Relaxed structures from a DFT study of interstitial O near the interface of Al2O3 on Al0.25Ga0.75N(0001)

They can include metastable forms and reference structures, such as a clean host or a free molecule. Learned potentials proposed many of the starting structures, and made any amorphous part.

A periodic cell (Al71Ga56H4N75O80), relaxed in r2SCAN:
286
Lattice="11.4785 0 0 -0.4415 11.47 0 -0.3357 -0.4538 23.5157" pbc="T T T"
N 3.492 0.894 0.012
N 5.566 3.188 0.02
N 7.841 5.518 0.043
N 8.72 2.411 0.145
N 2.524 4.008 0.113
N 10.95 4.812 0.086
N 0.799 10.101 0.059
N 0.362 1.683 0.174
N 4.706 6.301 0.19
N 6.917 8.609 0.176
N 6.537 0.177 0.317
N 1.732 7.094 0.267
N 10.039 7.854 0.319
N 3.946 9.341 0.251
N 9.11 10.931 0.33
Ga 7.333 3.746 0.648
Al 5.172 1.47 0.721
Ga 2.181 2.188 0.717
Ga 10.492 3.021 0.706
Ga 4.314 4.477 0.756
Ga 1.216 5.267 0.792
Ga 9.571 6.006 0.794
Ga 6.532 6.779 0.765
Al 3.483 7.583 0.836
Ga 0.352 8.363 0.847
Ga 2.561 10.634 0.757
Ga 10.954 11.347 0.804
Al 8.283 0.73 0.878
Ga 8.663 9.097 0.894
Al 5.662 9.849 0.856
N 7.365 3.776 2.631
N 5.172 1.405 2.671
N 2.154 2.178 2.692
N 10.538 2.989 2.65
N 4.304 4.506 2.715
N 1.239 5.32 2.744
N 9.611 6.016 2.749
N 6.506 6.826 2.718
N 3.392 7.574 2.723
N 5.656 9.911 2.744
N 2.545 10.682 2.719
N 8.244 0.705 2.774
N 0.39 8.319 2.788
N 8.717 9.093 2.81
N 10.94 11.38 2.75
Ga 8.728 2.535 3.22
Al 6.501 0.199 3.342
Al 3.441 0.943 3.335
Ga 0.361 1.712 3.34
Ga 5.629 3.212 3.301
Ga 2.539 3.989 3.334
Ga 7.821 5.541 3.334
Ga 4.743 6.297 3.344
Ga 3.86 9.375 3.338
Ga 10.957 4.754 3.379
Al 1.679 7.057 3.368
Ga 10.069 7.807 3.374
Ga 6.942 8.595 3.403
Ga 0.802 10.126 3.399
Ga 9.16 10.888 3.397
N 8.789 3.001 5.083
N 6.491 0.157 5.248
N 3.41 0.902 5.255
N 0.315 1.732 5.296
N 5.613 3.228 5.263
N 2.538 3.985 5.29
N 10.991 4.746 5.339
N 7.792 5.659 5.284
N 4.784 6.327 5.306
N 1.673 7.056 5.267
N 10.055 7.806 5.324
N 3.813 9.389 5.292
N 0.815 10.139 5.346
N 9.192 10.726 5.343
N 6.971 8.589 5.36
Ga 5.175 1.442 5.915
Ga 2.098 2.198 5.937
Ga 7.315 3.894 5.893
Ga 4.297 4.519 5.887
Ga 9.62 6.006 5.912
Al 6.505 6.849 5.912
Ga 3.418 7.587 5.918
Ga 0.349 8.333 5.937
Al 8.753 9.003 5.937
Ga 5.577 9.84 5.926
Al 2.538 10.641 5.928
Ga 11.37 -0.069 5.965
O 9.039 1.908 6.039
Al 10.551 3.006 5.964
Ga 1.247 5.284 5.958
Ga 8.196 0.28 6.087
N 7.441 3.686 7.822
N 4.277 4.487 7.829
N 6.532 6.797 7.799
N 8.758 9.054 7.835
N 2.566 10.601 7.83
N -0.068 -0.051 7.927
N 5.168 1.429 7.863
N 2.069 2.223 7.919
N 10.556 2.94 7.887
N 1.272 5.234 7.935
N 9.624 5.994 7.859
N 3.433 7.617 7.871
N 0.349 8.312 7.89
N 5.567 9.847 7.875
N 8.25 0.559 8.002
Al 8.768 2.391 8.346
Ga 5.638 3.224 8.434
Ga 4.759 6.292 8.417
Ga 3.395 0.918 8.516
Al 0.341 1.691 8.549
Al 2.579 3.966 8.482
Ga 10.927 4.725 8.525
Ga 7.85 5.507 8.464
Ga 1.684 7.053 8.517
Ga 10.065 7.765 8.517
Ga 6.962 8.601 8.455
Al 3.843 9.363 8.487
Ga 0.806 10.093 8.541
Ga 6.46 0.15 8.571
Ga 9.218 10.82 8.56
N 8.782 2.449 10.279
N 4.77 6.271 10.335
N 5.61 3.258 10.37
N 2.659 3.972 10.393
N 7.818 5.519 10.412
N 6.941 8.684 10.388
N 3.855 9.403 10.384
N 6.446 0.189 10.518
N 3.367 0.882 10.488
N 0.309 1.669 10.498
N 10.884 4.696 10.494
N 1.697 7.024 10.491
N 10.066 7.744 10.464
N 0.854 10.037 10.509
N 9.23 10.856 10.489
Ga 7.422 3.686 10.892
Ga 1.243 5.194 10.899
Ga 8.291 0.687 11.043
Ga 5.118 1.51 11.047
Al 10.452 2.918 11.02
Al 4.391 4.553 10.982
Ga 6.508 6.844 10.965
Ga 3.497 7.584 10.988
Ga 8.75 9.085 11.024
Al 5.596 9.885 11.015
Ga 2.085 2.223 11.071
Al 2.555 10.592 11.123
Ga -0.05 -0.191 11.204
Ga 9.544 5.993 11.182
Ga 0.343 8.249 11.154
H 8.356 0.747 12.579
O 7.346 3.35 12.735
O 4.756 4.759 12.74
O 1.183 4.985 12.729
O 6.601 7.317 12.733
O 3.873 7.452 12.79
O 9.068 8.942 12.842
O 5.346 9.871 12.75
O 4.73 2.03 12.858
O 10.406 2.968 12.855
O 2.601 10.779 12.921
O 1.868 2.418 12.99
O 9.006 6.093 13.012
O -0.236 10.714 13.002
O 0.239 7.869 13.057
Al 5.701 3.39 13.615
Al 8.157 7.625 13.569
Al 8.768 2.832 13.734
Al 0.51 3.559 13.664
Al 5.322 8.259 13.709
Al 3.988 6.001 13.814
Al 0.843 6.367 13.789
Al 4.178 10.706 13.837
Al 3.315 2.179 13.995
Al 10.577 9.18 13.959
Al 1.145 11.157 14.196
O 8.685 1.269 14.627
O -0.359 5.337 14.594
O 2.406 6.166 14.667
O 5.539 0.388 14.815
O 4.134 3.57 14.837
Al 9.339 5.686 14.797
O 6.965 8.541 14.763
O 5.104 6.747 14.928
O 4.241 9.283 14.876
O 3.087 0.708 15.011
O 9.027 3.933 15.047
O 9.611 7.586 14.992
O 0.433 0.797 15.06
O 6.676 2.908 15.081
O 0.759 9.65 15.13
O 9.475 10.181 15.128
Al 10.163 0.436 15.264
Al 7.039 1.079 15.432
O 0.864 3.347 15.399
O 7.53 5.84 15.519
Al 7.999 9.533 15.85
Al 6.512 7.217 16.02
Al 7.499 4.128 16.176
Al -0.109 4.734 16.329
Al 4.504 0.757 16.353
Al 2.353 6.354 16.432
O 7.26 11.002 16.413
Al 0.553 1.923 16.551
Al 4.35 3.876 16.582
Al 4.03 9.027 16.568
O 2.513 8.101 16.75
O 10.308 1.274 16.786
O 9.75 5.68 16.814
Al 0.994 9.12 16.78
O 0.736 6.139 16.884
Al 9.656 7.466 16.906
O 6.147 1.341 17.033
O 7.991 8.156 16.985
O 3.818 2.279 17.126
O 5.931 4.43 17.225
O 5.313 7.942 17.226
O 3.27 5.122 17.298
O 10.811 8.778 17.299
O 3.95 10.664 17.297
O -0.21 3.407 17.548
O 8.484 3.699 17.665
Al 7.157 0.293 17.932
O 1.511 1.328 17.991
Al 9.607 2.383 17.95
O 1.57 9.816 18.366
Al 9.078 5.246 18.551
O 8.48 1.11 18.653
Al 3.267 2.241 18.807
O 9.728 7.113 18.856
Al 5.066 7.585 18.948
Al 5.888 4.551 19.049
Al 10.275 9.213 18.97
Al 1.519 -0.076 19.101
O 5.896 10.712 19.09
O 2.102 3.596 19.203
Al 2.922 5.225 19.241
O 8.678 10.023 19.199
Al 4.081 10.577 19.215
O -0.635 10.927 19.18
Al 0.277 3.36 19.33
O 4.646 5.923 19.31
O 3.741 8.736 19.262
O 1.685 6.568 19.357
O 3.398 0.533 19.467
O 10.553 2.062 19.48
O 4.786 3.194 19.523
O 10.64 4.84 19.5
Al 1.943 8.372 19.524
Al 9.842 0.393 19.561
O 7.526 5.133 19.565
Al -0.182 6.579 19.685
Al 7.105 9.61 19.719
O 6.495 8.017 19.804
O 0.116 8.435 19.949
O 1.578 -0.335 21.019
O 6.702 1.99 21.214
O 0.54 3.523 21.211
O 3.034 5.042 21.169
O 3.98 10.537 21.19
O 9.286 0.531 21.288
O 2.043 8.595 21.344
O 3.394 2.209 21.419
Al 5.215 2.855 21.408
O 5.788 4.681 21.41
O 10.815 6.299 21.448
Al 3.178 0.384 21.547
O 8.921 3.77 21.459
Al 7.585 5.059 21.5
O 7.228 9.687 21.49
O 8.017 6.856 21.592
O 4.816 7.566 21.59
O 10.015 9.207 21.617
Al 0.467 9.526 21.624
Al 2.229 3.559 21.748
Al 10.585 4.473 21.684
Al 6.619 8.002 21.748
Al 8.323 2.041 21.759
Al 4.462 5.817 21.837
Al 3.666 8.929 21.902
Al 9.626 7.468 22.007
Al 8.739 10.402 22.026
H 0.037 1.188 22.669
H 6.234 -0.293 22.807
H 1.359 6.664 22.762

A periodic cell (Al71Ga56H4N75O80), relaxed in r2SCAN:
286
Lattice="11.4785 0 0 -0.4415 11.47 0 -0.3357 -0.4538 23.5157" pbc="T T T"
N 3.49 0.883 0.011
N 5.554 3.178 0.009
N 10.958 4.831 0.044
N 7.841 5.51 0.039
N 0.387 1.654 0.112
N 8.722 2.398 0.137
N 2.521 4 0.119
N 0.799 10.088 0.059
N 4.71 6.291 0.201
N 6.919 8.595 0.183
N 6.513 0.153 0.275
N 1.735 7.087 0.274
N 10.039 7.843 0.322
N 3.942 9.326 0.252
N 9.12 10.909 0.301
Ga 10.549 3.019 0.595
Ga 7.314 3.745 0.614
Al 5.167 1.457 0.715
Ga 2.184 2.176 0.72
Al 8.262 0.678 0.803
Ga 4.31 4.468 0.764
Ga 1.214 5.263 0.794
Ga 9.573 5.994 0.793
Ga 6.536 6.767 0.78
Al 3.483 7.573 0.845
Ga 2.561 10.622 0.759
Ga 10.955 11.342 0.795
Ga 0.352 8.353 0.853
Ga 8.667 9.089 0.898
Al 5.657 9.831 0.856
N 10.614 2.999 2.513
N 7.358 3.749 2.615
N 8.217 0.663 2.686
N 5.168 1.393 2.663
N 2.156 2.167 2.694
N 4.309 4.491 2.723
N 1.236 5.313 2.749
N 6.522 6.796 2.738
N 3.393 7.56 2.732
N 5.653 9.892 2.742
N 2.542 10.669 2.721
N 10.936 11.384 2.742
N 9.606 6.003 2.754
N 0.385 8.31 2.794
N 8.72 9.098 2.817
Ga 8.769 2.496 2.881
Al 6.496 0.185 3.333
Al 3.439 0.932 3.337
Ga 0.354 1.717 3.346
Ga 5.629 3.191 3.314
Ga 2.538 3.978 3.339
Ga 3.86 9.364 3.347
Ga 10.948 4.728 3.369
Ga 7.83 5.491 3.356
Ga 4.747 6.283 3.353
Al 1.676 7.047 3.376
Ga 10.061 7.802 3.381
Ga 6.947 8.581 3.405
Ga 0.794 10.122 3.397
Ga 9.15 10.911 3.39
O 9.383 2.633 4.6
N 6.495 0.153 5.238
N 3.409 0.891 5.256
N 0.344 1.721 5.324
N 5.606 3.217 5.276
N 2.53 3.98 5.296
N 10.946 4.722 5.349
N 7.801 5.529 5.315
N 4.79 6.315 5.314
N 1.662 7.042 5.275
N 10.025 7.831 5.334
N 3.822 9.381 5.299
N 0.811 10.129 5.345
N 9.156 10.846 5.349
N 6.983 8.56 5.359
N 8.621 2.426 5.828
Ga 5.171 1.424 5.912
Ga 4.291 4.512 5.895
Ga 9.607 6.013 5.928
Al 6.525 6.808 5.915
Ga 3.421 7.579 5.921
Ga 0.339 8.326 5.939
Al 8.732 9.079 5.935
Ga 5.608 9.849 5.921
Al 2.54 10.631 5.929
Ga 11.383 -0.069 5.969
Ga 8.219 0.566 6.03
Ga 2.111 2.189 5.955
Al 10.542 2.967 5.984
Ga 7.301 3.791 6.015
Ga 1.222 5.266 5.96
N 4.262 4.497 7.84
N 6.532 6.811 7.804
N 8.753 9.095 7.833
N 2.564 10.605 7.832
N -0.062 -0.047 7.932
N 5.163 1.443 7.867
N 2.071 2.227 7.937
N 10.546 2.918 7.91
N 1.257 5.234 7.939
N 9.613 6.007 7.875
N 3.431 7.623 7.875
N 0.344 8.316 7.891
N 5.575 9.871 7.872
N 8.266 0.663 7.971
N 7.398 3.723 7.953
Al 8.76 2.451 8.441
Ga 4.756 6.3 8.423
Ga 6.482 0.181 8.549
Ga 3.397 0.919 8.524
Ga 5.602 3.233 8.483
Al 2.569 3.972 8.492
Ga 10.917 4.728 8.53
Ga 7.836 5.538 8.504
Ga 1.679 7.057 8.516
Ga 10.055 7.789 8.515
Ga 6.959 8.62 8.451
Al 3.85 9.375 8.482
Ga 0.804 10.095 8.544
Ga 9.2 10.871 8.538
Al 0.346 1.689 8.568
N 8.78 2.469 10.346
N 4.766 6.279 10.344
N 5.591 3.267 10.412
N 2.651 3.982 10.404
N 7.811 5.543 10.447
N 6.936 8.698 10.387
N 3.853 9.414 10.381
N 6.45 0.203 10.504
N 3.367 0.888 10.496
N 0.308 1.678 10.516
N 10.877 4.705 10.502
N 1.692 7.033 10.492
N 10.06 7.76 10.464
N 0.85 10.046 10.512
N 9.219 10.879 10.477
Ga 7.406 3.711 10.919
Ga 1.236 5.205 10.904
Al 10.458 2.931 11.049
Al 4.377 4.566 11.004
Ga 6.499 6.865 10.976
Ga 3.493 7.597 10.987
Ga 8.745 9.104 11.018
Al 5.593 9.902 11.01
Ga 8.283 0.693 11.07
Ga 5.117 1.511 11.061
Ga 2.086 2.23 11.081
Al 2.551 10.598 11.125
Ga -0.057 -0.183 11.204
Ga 9.541 6.012 11.194
Ga 0.338 8.259 11.153
H 8.323 0.71 12.605
O 1.177 4.995 12.736
O 6.595 7.339 12.742
O 5.337 9.894 12.749
O 7.339 3.367 12.76
O 4.742 4.769 12.761
O 3.867 7.471 12.792
O 9.065 8.957 12.84
O 4.731 2.025 12.875
O 10.411 2.978 12.879
O 2.592 10.786 12.922
O 1.871 2.426 13.002
O 9.004 6.108 13.024
O -0.244 10.725 13.005
O 0.233 7.878 13.057
Al 5.693 3.395 13.633
Al 8.154 7.642 13.572
Al 0.516 3.567 13.676
Al 5.317 8.282 13.711
Al 8.766 2.849 13.75
Al 3.982 6.025 13.819
Al 0.838 6.378 13.793
Al 4.169 10.727 13.844
Al 3.315 2.178 14.006
Al 10.573 9.191 13.959
Al 1.143 11.161 14.196
O 8.687 1.283 14.636
O -0.361 5.353 14.605
O 2.4 6.178 14.673
O 5.545 0.394 14.828
O 4.135 3.561 14.85
Al 9.335 5.7 14.806
O 6.963 8.558 14.77
O 5.1 6.767 14.932
O 4.236 9.298 14.878
O 3.093 0.7 15.014
O 9.604 7.6 14.999
O 0.437 0.805 15.068
O 6.676 2.915 15.097
O 9.026 3.948 15.061
O 0.755 9.654 15.13
O 9.475 10.193 15.13
Al 10.165 0.446 15.267
Al 7.041 1.09 15.444
O 0.865 3.357 15.411
O 7.525 5.851 15.531
Al 8 9.545 15.856
Al 6.509 7.231 16.022
Al 7.496 4.138 16.186
Al -0.114 4.742 16.336
Al 4.509 0.759 16.362
Al 2.349 6.357 16.439
O 7.265 11.013 16.422
Al 0.553 1.93 16.558
Al 4.349 3.874 16.591
Al 4.028 9.031 16.569
O 10.31 1.279 16.792
O 9.747 5.691 16.822
O 2.511 8.104 16.752
Al 0.992 9.126 16.78
O 0.735 6.141 16.902
Al 9.651 7.476 16.911
O 6.146 1.346 17.047
O 7.988 8.17 16.993
O 3.814 2.277 17.133
O 5.929 4.431 17.235
O 5.311 7.949 17.229
O 3.271 5.125 17.3
O 10.809 8.785 17.301
O 3.953 10.665 17.304
O -0.215 3.414 17.554
O 8.483 3.707 17.673
Al 7.156 0.296 17.941
O 1.507 1.336 18.004
Al 9.605 2.39 17.955
O 1.574 9.822 18.363
Al 9.076 5.253 18.557
O 8.479 1.117 18.658
Al 3.265 2.24 18.813
O 9.728 7.118 18.861
Al 5.065 7.583 18.949
Al 10.278 9.215 18.974
Al 1.52 -0.076 19.104
Al 5.887 4.552 19.055
O 5.899 10.708 19.095
O 2.105 3.6 19.199
Al 2.924 5.225 19.245
O 8.68 10.024 19.205
Al 4.083 10.575 19.217
O -0.633 10.929 19.179
Al 0.284 3.355 19.329
O 4.645 5.922 19.313
O 3.744 8.736 19.264
O 1.693 6.568 19.36
O 3.398 0.53 19.471
O 10.552 2.064 19.483
O 4.784 3.194 19.526
O 10.638 4.84 19.515
Al 1.949 8.373 19.52
Al 9.843 0.394 19.555
O 7.524 5.137 19.569
Al -0.173 6.586 19.678
Al 7.106 9.599 19.714
O 6.497 8.006 19.803
O 0.127 8.438 19.937
O 1.577 -0.342 21.02
O 6.696 1.988 21.209
O 0.545 3.519 21.204
O 3.037 5.037 21.175
O 3.98 10.531 21.192
O 9.283 0.525 21.28
O 2.047 8.588 21.343
O 3.386 2.203 21.417
Al 5.208 2.851 21.403
O 5.788 4.677 21.41
O 10.829 6.314 21.439
Al 3.176 0.377 21.548
O 8.92 3.765 21.451
Al 7.585 5.056 21.498
O 7.231 9.674 21.486
Al 10.588 4.487 21.644
O 8.022 6.85 21.594
O 4.819 7.559 21.595
O 10.025 9.194 21.601
Al 0.474 9.514 21.624
Al 8.32 2.036 21.741
Al 2.228 3.555 21.755
Al 4.463 5.812 21.847
Al 6.622 7.992 21.752
Al 3.666 8.921 21.904
Al 9.631 7.462 22.01
Al 8.75 10.386 22
H 0.109 1.117 22.611
H 6.169 -0.329 22.765
H 1.361 6.658 22.769

A periodic cell (Al71Ga56H4N75O80, charge +2, net moment 2 μB), relaxed in HSE06:
286
Lattice="11.4785 0 0 -0.4415 11.47 0 -0.3357 -0.4538 23.5157" pbc="T T T"
N 8.725 2.403 0.122
N 2.497 3.994 0.101
N 10.933 4.799 0.109
N 7.83 5.495 0.053
N 0.788 10.086 0.06
N 0.341 1.678 0.199
N 4.708 6.286 0.203
N 6.914 8.587 0.197
N 6.53 0.172 0.328
Ga 7.263 3.688 0.294
N 1.732 7.082 0.278
N 10.029 7.841 0.325
N 3.943 9.331 0.252
N 9.102 10.927 0.335
Al 5.133 1.44 0.676
Ga 2.171 2.175 0.698
Ga 10.479 3.015 0.722
Ga 4.277 4.468 0.724
Ga 2.551 10.612 0.739
Ga 1.207 5.261 0.781
Ga 9.561 5.999 0.788
Ga 6.529 6.754 0.768
Al 3.486 7.575 0.837
Ga 0.35 8.35 0.836
Ga 10.951 11.332 0.795
Al 8.278 0.732 0.865
Ga 8.66 9.09 0.888
Al 5.657 9.834 0.853
N 6.924 3.577 2.3
N 5.119 1.339 2.652
N 2.175 2.165 2.691
N 10.61 2.965 2.711
N 4.231 4.513 2.705
N 1.22 5.321 2.747
N 6.529 6.801 2.746
N 3.41 7.56 2.732
N 5.661 9.906 2.747
N 2.539 10.646 2.71
N 8.255 0.703 2.782
N 9.667 6.069 2.76
N 0.414 8.319 2.784
N 8.724 9.086 2.816
N 10.95 11.367 2.751
N 7.858 3.846 3.097
Al 6.491 0.19 3.335
Al 3.41 0.884 3.329
Ga 5.326 3.108 3.34
Ga 2.484 3.989 3.337
Ga 3.865 9.364 3.34
Ga 0.433 1.668 3.353
Ga 8.992 2.32 3.412
Ga 10.962 4.772 3.386
Ga 4.748 6.283 3.355
Al 1.691 7.053 3.368
Ga 10.117 7.851 3.381
Ga 6.942 8.609 3.405
Ga 0.815 10.109 3.396
Ga 9.184 10.858 3.387
Ga 7.947 5.775 3.484
N 6.535 0.2 5.238
N 5.65 3.211 5.243
N 3.411 0.897 5.251
N 0.316 1.718 5.313
N 2.541 3.974 5.292
N 10.918 4.701 5.347
N 4.806 6.316 5.312
N 1.67 7.036 5.27
N 10.052 7.848 5.335
N 3.845 9.392 5.294
N 0.832 10.132 5.343
N 9.184 10.845 5.344
O 8.87 2.45 5.373
N 7.839 5.6 5.384
N 6.994 8.578 5.357
Ga 5.171 1.421 5.923
Ga 7.355 3.817 5.922
Ga 4.303 4.526 5.904
Ga 3.431 7.587 5.922
Al 8.747 9.078 5.945
Ga 5.624 9.867 5.924
Al 2.557 10.63 5.934
Ga -0.069 -0.086 5.983
Ga 8.268 0.562 5.994
Ga 2.111 2.191 5.96
Al 10.583 2.971 6.002
Ga 1.234 5.263 5.965
Ga 9.652 6.055 5.98
Al 6.517 6.845 5.953
Ga 0.366 8.335 5.953
N 7.453 3.699 7.833
N 4.281 4.497 7.829
N 6.537 6.818 7.821
N 8.763 9.106 7.833
N 2.577 10.612 7.827
N -0.048 -0.048 7.928
N 8.295 0.712 7.893
N 5.168 1.452 7.854
N 2.065 2.23 7.925
N 10.508 2.908 7.87
N 1.261 5.228 7.928
N 9.638 6.02 7.894
N 3.441 7.626 7.867
N 0.36 8.32 7.892
N 5.595 9.887 7.862
Ga 4.761 6.305 8.435
Ga 6.497 0.196 8.53
Ga 3.4 0.923 8.527
Al 8.76 2.456 8.478
Ga 5.631 3.238 8.454
Al 2.58 3.972 8.495
Ga 10.925 4.728 8.541
Ga 7.854 5.538 8.485
Ga 1.69 7.059 8.524
Ga 10.074 7.808 8.536
Ga 6.971 8.631 8.463
Al 3.864 9.382 8.481
Ga 9.217 10.881 8.532
Al 0.345 1.686 8.57
Ga 0.824 10.096 8.556
N 8.782 2.478 10.344
N 4.775 6.28 10.343
N 5.616 3.275 10.374
N 2.662 3.982 10.395
N 7.819 5.537 10.419
N 6.947 8.705 10.384
N 3.863 9.417 10.369
N 6.469 0.212 10.473
N 3.375 0.896 10.483
N 0.311 1.685 10.504
N 10.887 4.7 10.491
N 1.702 7.032 10.486
N 10.07 7.767 10.468
N 0.859 10.047 10.51
N 9.222 10.889 10.461
Ga 7.413 3.722 10.938
Ga 1.249 5.204 10.911
Ga 5.128 1.519 11.044
Al 4.392 4.564 11.001
Ga 6.51 6.869 10.973
Ga 3.503 7.602 10.987
Ga 8.754 9.111 11.025
Al 5.601 9.91 11.003
Ga 8.289 0.694 11.074
Ga 2.092 2.234 11.087
Al 10.465 2.934 11.062
Al 2.562 10.604 11.122
Ga -0.049 -0.182 11.206
Ga 9.547 6.016 11.189
Ga 0.35 8.259 11.167
H 8.332 0.725 12.61
O 1.168 4.99 12.73
O 6.615 7.352 12.729
O 5.34 9.909 12.735
O 4.736 2.029 12.845
O 7.338 3.36 12.755
O 4.75 4.763 12.757
O 3.89 7.479 12.779
O 9.082 8.958 12.836
O 10.406 2.977 12.877
O 2.598 10.788 12.91
O 1.876 2.429 12.996
O 9.009 6.108 13.008
O -0.234 10.727 12.998
O 0.245 7.87 13.054
Al 5.693 3.382 13.638
Al 8.17 7.646 13.573
Al 0.508 3.57 13.683
Al 5.335 8.294 13.704
Al 8.757 2.842 13.763
Al 4.004 6.04 13.806
Al 0.846 6.37 13.799
Al 4.168 10.732 13.84
Al 3.325 2.157 13.991
Al 10.587 9.191 13.964
Al 1.144 11.153 14.203
O 8.697 1.271 14.629
O -0.358 5.342 14.596
O 2.421 6.165 14.655
O 5.546 0.404 14.814
O 4.156 3.523 14.846
Al 9.339 5.697 14.796
O 6.976 8.561 14.759
O 5.116 6.78 14.918
O 4.252 9.303 14.866
O 3.102 0.679 14.995
O 9.605 7.592 14.987
O 0.443 0.792 15.084
O 6.704 2.907 15.082
O 9.032 3.95 15.059
O 0.749 9.639 15.123
O 9.484 10.188 15.127
Al 10.169 0.439 15.275
Al 7.048 1.081 15.437
O 0.848 3.346 15.413
O 7.533 5.851 15.532
Al 8.01 9.543 15.846
Al 6.52 7.236 16.012
Al 7.504 4.138 16.179
Al -0.114 4.736 16.332
Al 4.518 0.747 16.354
Al 2.363 6.342 16.423
O 7.273 11.01 16.412
Al 0.543 1.929 16.565
Al 4.346 3.849 16.588
Al 4.035 9.021 16.552
O 2.523 8.092 16.734
O 10.308 1.275 16.799
O 9.755 5.688 16.82
Al 0.994 9.094 16.769
O 0.747 6.137 16.869
Al 9.649 7.468 16.897
O 6.149 1.335 17.034
O 7.994 8.171 16.982
O 3.807 2.255 17.132
O 5.925 4.415 17.219
O 5.315 7.944 17.227
O 3.268 5.104 17.299
O 10.813 8.762 17.297
O 3.956 10.651 17.296
O -0.218 3.411 17.56
O 8.483 3.706 17.671
Al 7.154 0.284 17.928
O 1.506 1.342 18.023
Al 9.597 2.385 17.955
O 1.565 9.794 18.358
Al 9.084 5.249 18.542
O 8.469 1.105 18.663
Al 3.209 2.214 18.793
O 9.725 7.114 18.865
Al 5.06 7.583 18.943
Al 5.875 4.55 19.025
Al 10.272 9.199 18.96
Al 1.512 -0.1 19.093
O 5.895 10.709 19.095
O 2.087 3.597 19.226
Al 2.913 5.221 19.234
O 8.679 10.012 19.232
Al 4.076 10.562 19.2
O -0.641 10.915 19.154
Al 0.26 3.355 19.335
O 4.639 5.92 19.312
O 3.736 8.727 19.279
O 1.674 6.564 19.361
Al 9.841 0.375 19.541
O 3.383 0.505 19.462
O 10.531 2.061 19.49
O 4.778 3.191 19.517
O 10.63 4.841 19.516
Al 1.937 8.365 19.525
O 7.514 5.133 19.551
Al -0.188 6.576 19.69
Al 7.097 9.606 19.728
O 6.478 8.017 19.82
O 0.107 8.433 19.962
O 1.558 -0.359 21.009
O 0.517 3.514 21.221
O 3.035 5.031 21.177
O 3.973 10.533 21.196
O 9.292 0.514 21.279
O 6.715 2.065 21.276
Al 5.166 2.854 21.344
O 3.349 2.184 21.379
O 5.785 4.684 21.417
Al 7.579 5.064 21.437
O 2.035 8.581 21.351
Al 3.154 0.362 21.514
O 8.92 3.779 21.461
O 10.811 6.295 21.462
O 7.216 9.678 21.507
O 8.006 6.846 21.603
O 4.813 7.557 21.614
O 10.01 9.194 21.638
Al 0.458 9.506 21.612
Al 8.369 2.032 21.702
Al 2.212 3.546 21.718
Al 10.578 4.478 21.679
Al 6.609 7.992 21.75
Al 4.458 5.812 21.833
Al 3.659 8.923 21.889
Al 9.617 7.461 22.006
Al 8.735 10.388 22.018
H 0.005 1.197 22.695
H 6.24 -0.317 22.819
H 1.373 6.658 22.774
N 5.133 2.702 23.447
N 3.123 0.419 23.513
